## bare amorphous InGaZnO4, reaction WF6 → WF5* + F* (dissociative adsorption), 1.16 nm² cell
r2SCAN+rVV10 results
remark: one patch of a glass that a learned potential made; other bonds change too
saddle-point distance R(W···O) of the bond formed in the reaction: 1.78 Å
saddle-point distance R(F···Zn) of the bond formed in the reaction: 2.03 Å
TS bond length of the scissile W-F bond: 2.90 Å